At the PBEsol on HSE06 geometries level, V_Zn in ZnO (charge -1, spin 1/2, about Cs symmetry, nucleus: Zn with 4 O at 1.96 to 1.98 Å, 3.56 Å from the atom with the most spin) (remark: the isotropic part lacks core polarization) shows a ⁶⁷Zn isotropic hyperfine interaction A_iso of -3.10 MHz and a Zn-67 anisotropic HFCC A_dip (A∥ = A_iso + 2A_dip) of -0.45 MHz.
At the DFT-HSE06 level, V_In in monoclinic InGaZnO₄ (P2/m, monoclinic) (Ga and Zn ordered in rows, charge 0, spin 1/2, on the In site with 6 O at a mean 2.19 Å, about C1 symmetry, nucleus: Zn with 5 O at 1.92 to 2.22 Å, 2.99 Å from the atom with the most spin) (remark: the state is in doubt; the isotropic part lacks core polarization) shows a ⁶⁷Zn isotropic hyperfine interaction A_iso of -4.83 MHz and a Zn-67 anisotropic HFCC A_dip (A∥ = A_iso + 2A_dip) of 0.48 MHz.